{"compound": "substrate-free HfO2 film 8 cation layers thick, cut parallel to the (111) plane of the monoclinic P21/c crystal", "system": "49 Å² surface cell, 4 H2O added to each of the top and bottom faces", "method": "one-shot HSE06 on r2SCAN+rVV10 orbitals and geometries", "remark": "not checked against measurements; sensitive to the arrangement of H", "ionisation potential shift relative to the clean slab (measured from the bulk valence band maximum, averaged over the two faces) [eV]": -1.08}